First-principles data

r²SCAN+rVV10 gives a Cl atom (bonded to 2 La of the surface) of reacted SiHCl3 (split into Cl2HSi (on La and O) and Cl (on La)) on clean hexagonal La2O3(0001) (adsorbed at an areal density of 0.83/nm²) (remark: other products may be lower) a shortest bond length Cl-La (to the surface) of 2.97 Å, a longest bond length Cl-La (to the surface) of 3.00 Å and a height above the adsorbate-free surface's top heavy atom of 1.7 Å.